Calculations on gaseous YH(NEtMe)2⁻ (doublet, anion of: bis(ethylmethylamido)hydridoyttrium) with ωB97X-D3(BJ) yield a lowest Hirshfeld spin population on one ethylmethylamido ligand of 0.05 and a highest Hirshfeld spin population on one ethylmethylamido ligand of 0.07.